(1̄11)-oriented monoclinic HfO₂ after surface hydroxylation (2.3 × 10¹⁴ terminal and 2.3 × 10¹⁴ bridging OH groups/cm²), surface O atom (bonded to 3 Hf, and to Si of the adsorbate; 0.9 Å below the adsorbate-free surface's top heavy atom) beside intact adsorbed SiBr4, coverage = 0.76/nm2
functional: r2SCAN+rVV10
remark: partly dissociated, with a bond stretched by over 18%; at best metastable, as a reacted form is lower
min. O-Hf bond distance: 2.20 Å
maximum O–Hf bond length: 2.58 Å
O(surface)-Si(adsorbate) bond distance: 1.75 Å